r2SCAN+SOC run on Sr2Au4InGa3 [P-4m2], neutral V_Au center (site 3 of 3), 30-atom cell finished: density of states within about 0.4 eV of the Fermi level = 0.435 states/eV per atom
DFT (LDA) run on Y6VO12 [R-3], neutral Li_i center, 38-atom cell finished: density of states within about 0.4 eV of the Fermi level = 0.501 states/eV per atom
DFT-PBEsol run on Ba3SrNi2H8 [Amm2] (remark: doubtful) finished: hole mass (harmonic mean over directions) = 1.196 m_e
DFT-r2SCAN run on LuPdAl [P31m], Au_Pd center (6-fold site), 1 in 9 finished: density of states within about 0.4 eV of the Fermi level = 0.562 states/eV per atom
DFT-r2SCAN run on WMoGe2, (11-20) film, about 10 Å thick, with C for the outermost Ge finished: density of states within about 0.2 eV of the Fermi level = 0.459 states/eV per atom
SG4 run on MgLaSn [P63/mmc], Al_Sn center, 1 in 12 (remark: doubtful: it includes the strain energy of another functional's geometry) finished: substitution energy = 1.16 eV
DFT-PBEsol run on BaAl2Sn2 [P4/nmm], neutral V_Ba center, 30-atom cell finished: density of states within about 0.4 eV of the Fermi level = 0.348 states/eV per atom
r2SCAN+rVV10 run on Pt4NiAg(101) surface [P4/mmm], 10.7 Å film finished: density of states within about 0.2 eV of the Fermi level = 0.753 states/eV per atom, spin polarisation near the Fermi level = -14.54 %, largest spin moment on one atom = 1.248 μB
SevenNet-0 (machine-learned potential) run on Pd5AuCu4 [Amm2] finished: formation energy = -0.10 eV/atom
HSE03 run on AgInBi(110) surface [F-43m], 4.8 Å film (remark: doubtful: it includes the strain energy of another functional's geometry) finished: surface energy = 0.40 J/m2
DFT-HSE06 run on Fr4K2I5Cl [P-3m1] finished: volume = 53.7 Å³/atom
DFT-PBEsol run on Y2Se2Te [Immm], Sb_Te center, 1 in 7 finished: substitution energy = 1.94 eV
DFT-HSE06 run on RuAsTe [P21/c], (001) surface, 14.7 Å film finished: calculated band gap = 0.00 eV
PBEsol+DMFT run on BaNiIrAs2 [F222] finished: largest lasting moment of a d shell in the paramagnet = 0.096 μB, largest instantaneous moment of a d shell = 1.004 μB, mass enhancement of the quasiparticles = 1.147
HISS run on Ni5Ge(010) surface [Cmmm], 15.5 Å film finished: calculated band gap = 0.00 eV
DFT-HSE06 run on TaMoS3Se [P-3m1], neutral V_Se center, 36-atom cell finished: density of states within about 0.4 eV of the Fermi level = 0.211 states/eV per atom